Simulation summary

amorphous SiO₂ with 4.1×10¹⁴ OH/cm², HfCl4 adsorbed on a full inhibitor layer of 2,2,6,6-tetramethyl-3,5-heptanedione (enol) (bound by Hthd + OH* → C11H19O2* + H2O; 1.4 per nm²), less one molecule per cell,, in-plane cell area 1.45 nm², pressure of the gas 10 Pa / transition-state theory on HSE06-D3(BJ)//r2SCAN+rVV10 (remark: not checked against measurements; one patch of a glass that a learned potential made; the slab has a lower form; with estimated vibrations) / log₁₀ of the equilibrium fractional surface coverage of the undissociated molecule at 250 °C, reactions excluded 0.0
the reaction CH3OH* → CH3O* + H* on Si-terminated NiSi2(111) / RPBE//rev-vdW-DF2 (remark: not checked against measurements) / ΔE_rxn (species adsorbed separately) -1.09 eV
reaction Rh(CH3C(O)CC(CH3)O)(acac)2* → Rh(acac)2* + CH3C(O)CC(CH3)O* on Al/Rh-terminated RhAl(110), acac: acetylacetonate / harmonic transition-state theory on rev-vdW-DF2 (remark: this method missed its lab check on barriers; the barrier may be too low, as DFT didn't follow the whole path; the barrier may be far too high, as the path may not begin at the reactant's lowest pose; the saddle is mainly another motion than the bond's breaking) / base-10 logarithm of the per-site reverse rate constant in s⁻¹ at 300 °C and unit coverages 3.5
gaseous TiCl2(NH2)2, name: diamidodichlorotitanium / binary-encounter-Bethe (BEB) theory on Hartree-Fock orbitals with an ωB97M-V threshold (remark: not checked against measurements; Hartree-Fock's electronic state may differ from DFT's) / total EI cross section (10 eV) 0.00494 Å² / total EI cross section (12 eV) 0.276 Å² / total EI cross section (15 eV) 1.77 Å² / total EI cross section (20 eV) 5.07 Å² / total EI cross section (30 eV) 9.59 Å² / total EI cross section (50 eV) 13.4 Å²